As measured, Fe0.25Ni0.75 (Pm-3m) has a saturation moment per atom of 1.22 μB (single crystal, 300 K, atomically ordered, volume magnetization). Calculations on Ni3Fe [#225] with DFT (PBEsol) yield a net magnetic moment μ of 1.1 μ_B/atom.